Simulation summary

Hf3Zr3GeSi2 [P-62m, #189] / hybrid DFT (HSE06) / energy of formation -0.7 eV per atom